When a surface Zn atom (bonded to 3 O, and to N of the adsorbate; level with the adsorbate-free surface's top heavy atom; one of 2 alike) beside the adsorbed product of the step Zr(NMe2)4 → Zr(NMe2)3* + NMe2* on clean wurtzite ZnO(10-10) (coverage 0.75 per nm²) is calculated with r2SCAN+rVV10 (remark: the product may have lower forms), the smallest bonded Zn–O distance is 1.94 Å, the d_max(Zn–O) is 2.05 Å and the distance from surface Zn to the bonded N atom of the adsorbate is 2.04 Å.